Computed values

When Mg3Ag3Zn2(0 1 0) (Immm, #71) (11.2 Å film) is calculated with HSE06, the calculated band gap is 0.00 eV.
When tetragonal zircon bismuth vanadium tetraoxide(1 0 0) (11.0 Å film) is calculated with LDA (remark: doubtful: it includes the strain energy of another functional's geometry), the surface energy σ is 0.55 J/m2.
We ran r²SCAN on the (001) surface of Mo3Pd2N (P4132) (8.5 Å film) and found that its average nearest-neighbor distance ⟨d_NN⟩ is 2.223 Å, its film thickness t from the outermost nuclear positions is 7.863 Å and its shortest interatomic distance is 1.920 Å.
We ran HISS on the (110) surface of RbTlS (C2/m) (12.6 Å film) and found that its calculated smallest valence-to-conduction band gap at the same k-point is 2.116 eV.
When Y2Co2Zn (Immm, #71) is calculated with PET-OMat-S (machine-learned potential), the V/N is 18.3 Å³/atom.
We ran PBEsol+D3 on AsSCl (P3m1, #156) and found that its orientationally averaged effective hole mass (harmonic average) is 0.883 mₑ, its shear modulus (VRH average) is 22.86 GPa, its Hill-averaged Young's modulus is 57.53 GPa, its stiffness matrix element C11 is 104.2 GPa, its stiffness matrix element C12 is 33.22 GPa and its stiffness matrix element C13 is 19.08 GPa.
We ran r2SCAN+SOC on PdTe5(1 0 0) (P2/m, #10) (15.3 Å film) and found that its mean density of states in a window of roughly ±0.2 eV centred on E_F is 0.493 states/eV per atom.
When a neutral Li monovacancy in KNaLi2S2 (P4mm, #99) (24-atom cell) is calculated with r²SCAN, the total spin moment m_s of the cell is 1 μ_B and the maximum atom-resolved spin moment is 0.222 μ_B.
We ran HSE06 on CuHgInTe3(0 1 0) (Cm, #8) (11.1 Å film) and found that its EA is 3.90 eV.
We ran optB86b-vdW on substitutional I on the Se site (site 1 of 2) in ordered MoS1.5Se0.5 (R3m, #160) (1 in 6) (remark: doubtful) and found that its total spin moment m_s of the cell is 0.289 μ_B and its maximum atom-resolved spin moment is 0.048 μ_B.
When Au3AgZn4(11-20) (R-3m, #166) (11.0 Å film) is calculated with HSE06 (remark: doubtful: it includes the strain energy of another functional's geometry), the surface energy σ is 0.88 J/m2.
When substitutional Cl on the F site in LiWF6 (Fm-3m, #225) (1 in 24) is calculated with r²SCAN (remark: doubtful: it includes the strain energy of another functional's geometry), the substitution energy E_sub is 2.35 eV.